Mo2PtB2 (space group Immm) by DFT (r2SCAN) => λ 0.510, electronic mean free path ℓ at 300 K 4.138 nm
LiInF4 (space group Cmmm) by DFT (r2SCAN) => conduction-band effective mass 0.60 m_e
Sr3CaO4 (space group Pm-3m) by mBEEF => volume per atom 16.8 A^3/atom
Sc3ZnGa2 (space group P4/mmm) by DFT (LDA) => computed energy band gap 0.00 eV
ordered In1.5Ga0.5Se3 (space group R3, No. 146) by r²SCAN+D3(BJ)-ATM => heat of formation -0.61 eV atom⁻¹
Mg3Zn4O7 (space group R3m), +3% biaxial strain in the (0001) plane, other dimensions held by HISS => computed Eg (direct) 3.741 eV
PoAl2S4 (space group I4/m, No. 87) by optB88-vdW (remark: doubtful) => conduction-band effective mass 1.30 m_e
ordered In0.2Al0.8P0.6As0.4 (space group R3m, No. 160), at 4.5 GPa by DFT (PBEsol) => computed energy band gap 0.93 eV
Ga3AlAsN3 (space group Pm, No. 6) by DFT (PBEsol) => density of states within about 0.2 eV of the Fermi energy 0.092 states/eV per atom
Ti4ZrN4 (space group I4/m, No. 87), -3% biaxial strain in the (001) plane by rev-vdW-DF2 (remark: doubtful: the average over energy may be far from the value at the Fermi level itself, and can even change the other way) => density of states within about 0.2 eV of the Fermi energy 0.497 states/eV per atom
CsAgLi2Sn2S4 (space group Cm, No. 8) by DFT (r2SCAN) => computed energy band gap 1.75 eV
Pd2InAl2 (space group C2/m, No. 12) by optPBE-vdW => volume per atom 18.1 A^3/atom
Cd3Zn3S2Te4 (space group P3m1, No. 156), +1.12% shear strain between [1-100] and [0001] by hybrid DFT (HSE06) => softest optical mode frequency at q = 0 (negative if unstable) 21.88 1/cm
MgSc2HfO6 (space group R-3) by LAK => computed energy band gap 5.36 eV
Cs2Sb2OTe3 (space group P1, No. 1) by MACE-MPA-0 (machine-learned potential) (remark: without LO-TO splitting) => highest Γ-point phonon frequency 493 1/cm
PtAgCu (space group I4mm) by r²SCAN+SOC (remark: doubtful) => avg. Fermi velocity vF 7.304 10⁵ m/s
Sr2BiSb2 (space group Immm, No. 71), on the lattice of Ba2BiSb2 by AM05+U => computed energy band gap 0.00 eV
ordered ZnSi0.5Ge0.5Se3 (space group R3, No. 146) by rVV10 (remark: without LO-TO splitting) => highest Γ-point phonon frequency 319 1/cm
HfThCl8 (space group I-4m2) by DFT (r2SCAN) => softest optical mode frequency at q = 0 (negative if unstable) 33.26 1/cm, orientationally averaged electronic relative permittivity εr,∞ 3.827, orientationally averaged refractive index in the long-wavelength limit 1.956, refractive index difference ne − no -0.126
ordered Ga1.5Al0.5NP (space group P3m1, No. 156) by PET-OMat-S (machine-learned potential) => K0 105 GPa
WAgPtNi (space group I-4m2, No. 119) by DFT (PBEsol) => volume per atom 14.2 A^3/atom
Mg3Cu2 (space group P-3m1), on the lattice of Mg3Zn2 by HSEsol+SOC => density of states within about 0.2 eV of the Fermi energy 0.438 states/eV per atom
Ti4InGeC2 (space group P-6m2, No. 187) by DFT (PBEsol) => elastic tensor component C33 287.1 GPa, elastic tensor component C44 110.3 GPa, Poisson's ratio (Hill) 0.206, polycrystalline longitudinal sound velocity 7.047 km s⁻¹, transverse acoustic velocity vT in polycrystalline form 4.287 km s⁻¹, Debye temperature from elastic constants 587.3 K
CoNi2Cu (space group R-3m, No. 166) by DFT (r2SCAN) => net spin moment 0.80 μB per atom
LuScB2O6 (space group R-3, No. 148) by HSE06+BSE (remark: doubtful) => lowest direct exciton binding energy 0.976 eV, energy of the lowest optically active exciton 5.612 eV, index of refraction at 589 nm (excitons included) 1.918
LiRhTe2 (space group P-3m1, No. 164) by SCAN+rVV10 => density of states within about 0.2 eV of the Fermi energy 0.252 states/eV per atom, avg. Fermi velocity vF 3.499 10⁵ m/s
TiMo3S5Se3 (space group P3m1) by rVV10 => heat of formation -0.75 eV atom⁻¹
Ta3NbMo3Pt (space group Pmmm, No. 47) by MACE-MPA-0 (machine-learned potential) => K0 258 GPa
K2CdO2 (space group I4/mmm) by TM => conduction-band effective mass 0.68 m_e
Ac2SeSBr2 (space group P-4m2, No. 115), +1.5% biaxial strain in the (001) plane by DFT (PBEsol) (remark: without LO-TO splitting) => highest Γ-point phonon frequency 207 1/cm
MgSnF6 (space group Fm-3m) by LDA (VWN) (remark: doubtful) => hole conductivity effective mass (directional harmonic mean) 2.729 m_e
tetragonal SiS2 (space group I-42d) by hybrid DFT (HSE06) => computed energy band gap 4.23 eV